Simulation summary

r2SCAN gives orthorhombic La3RhSi2 (Pnma) a n(Si 3p) per atom summed over filled states of 3.0 and a DOS-weighted average of E − E_F over occupied Si 3p states of -1.86 eV.